DFT results

When Ta(NtBu)(NEtMe)3 adsorbed on α-cristobalite SiO2(101) with 4.9 single silanols per nm² (not dissociated, surface concentration 0.61E14 cm-2) is calculated with ωB97M-V//r²SCAN+rVV10 (remark: the same calculation in r2SCAN+rVV10 missed its lab check), the adsorption energy (negative if bound) is -1.17 eV.
We ran RPA+rSE@PBEsol//r²SCAN+rVV10 on RuCp2 adsorbed on hydroxylated monoclinic HfO2(-111), with 2.3 terminal OH and 2.3 bridging OH per nm² (coverage 0.76 per nm², intact) (remark: not checked against measurements) and found that its adsorption energy (negative if bound) is -0.78 eV.
We ran RPBE-D3//r²SCAN+rVV10 on RuCp2 adsorbed on Si(100)-(2×1), with one H on each dimer atom (not dissociated, surface concentration 0.85E14 cm-2) (remark: not checked against measurements) and found that its adsorption energy (negative if bound) is -0.50 eV.
We ran RPBE-D3//r²SCAN+rVV10 on 4-methylamino-3-penten-2-one adsorbed on hydroxylated α-Al2O3(0001), with 15.3 bridging OH per nm² (not dissociated, surface concentration 0.73E14 cm-2) (remark: not checked against measurements) and found that its adsorption energy (negative if bound) is -0.98 eV.